Computed values

- monoclinic hafnium oxide, complex formed by a strontium-for-hafnium substitution and a nitrogen-for-oxygen substitution, charge +2, spin 1/2, on the O site with 3 Hf at a mean 2.08 Å, about C1 symmetry, nucleus: O with 1 N at 1.38 Å and 3 Hf at 2.24 to 2.37 Å, 1.38 Å from the atom with the most spin: hybrid DFT (HSE06) ¹⁷O A-tensor eigenvalue of smallest magnitude 5.58 MHz, ¹⁷O principal hyperfine coupling constant (middle by magnitude) 8.10 MHz, largest-magnitude principal value of the ¹⁷O hyperfine tensor -55.0 MHz, core-polarization contribution to the ¹⁷O isotropic hyperfine coupling constant 14.5 MHz
- alpha-Al2O3 in R-3c, C on O's site next to Ge on Al's site, charge 0, spin 1/2, about C1 symmetry, nucleus: O with 1 Ge at 1.89 Å and 3 Al at 1.89 to 1.97 Å, 2.92 Å from the atom with the most spin: hybrid DFT (HSE06) ¹⁷O A-tensor eigenvalue of smallest magnitude -6.25 MHz, ¹⁷O principal hyperfine coupling constant (middle by magnitude) -6.33 MHz, largest-magnitude principal value of the ¹⁷O hyperfine tensor -15.0 MHz, core-polarization contribution to the ¹⁷O isotropic hyperfine coupling constant 2.08 MHz